Formula  Space group  System  Functional  Result
trigonal ordered W0.5Mo0.5S0.75Se1.25  P3m1  -  HSE06@PBE  computed energy gap 1.0 eV
perovskite HfCaO3  -  +0.5% (100) biaxial strain  DFT-LDA  effective mass of electrons 0.79 m_0
CGeSi4  Imm2  -  GFN1-xTB (tight binding)  average volume per atom 18 Å^3/atom
CdZnSi2O6  R3  -  SevenNet-l3i5 (machine-learned potential)  average volume per atom 11 Å^3/atom
Pb4SSeTe2  Pm  -  rev-vdW-DF2  formation energy per atom -0.5 eV atom⁻¹
trigonal MgGeN2  P3m1  -  DFT (PBE)  elastic modulus C44 55.61 GPa; ν (Hill average) 0.268; v_L (polycrystal) 7.249 km s⁻¹; aggregate shear-wave velocity V_S 4.081 km s⁻¹; elastic Debye temperature θ_D 585.5 K
Au2Pb  Fd-3m  -  DFT (PBEsol)  lowest ω_opt(Γ) (< 0 if imaginary) -27.27 1/cm
orthorhombic titanium molybdenum silicide TiMoSi4  Amm2  -  PET-OMAD-S (machine-learned potential)  average volume per atom 14 Å^3/atom